Simulation summary

Ti-doped Σ5 (001) twist grain boundary in fcc Rh (1 solute atom per 0.72 nm²) was studied in DFT-PBEsol (remark: the same calculation in r2SCAN missed its lab check), where its min E_seg vs. substitutional solute in bulk Rh (E_seg < 0: segregation favored) equals -0.16 eV. P at the Rh(111)/TiN(111) coincidence interface with N-terminated TiN (1 solute per 1.00 nm², 16:13 surface unit cell match, twist angle 13.9°, TiN strain -0.4% and -0.4%) was studied in DFT-r2SCAN (remark: not checked against measurements; an idealized interface, with no sites tried inside the TiN), where its min E_seg vs. substitutional solute in bulk Rh (E_seg < 0: segregation favored) equals -1.02 eV. Cu at the Rh(111)‖3C-SiC(111) coincidence interface, SiC being Si-terminated (substituting for Rh 1.0 Å from the interface plane, one solute atom per 0.75 nm², matched at 4:3 surface cells, rotated by 30°, SiC strained by 0.7% and 0.7%) was studied in DFT-r2SCAN (remark: not checked against measurements; an idealized interface, with no sites tried inside the SiC), where its segregation energy from substitutional solution in bulk rhodium (negative when the solute is bound) equals -0.24 eV. Zn at the Rh(111)/β-Si3N4(0001) coincidence interface (substituting for Rh 1.1 Å from the interface plane, one solute atom per 1.56 nm², matched at 25:3 surface cells, rotated by 30°, Si3N4 strained by 2% and 2%) was studied in DFT-r2SCAN (remark: not checked against measurements; an idealized interface, with no sites tried inside the Si3N4), where its segregation energy from substitutional solution in bulk rhodium (negative when the solute is bound) equals -0.52 eV.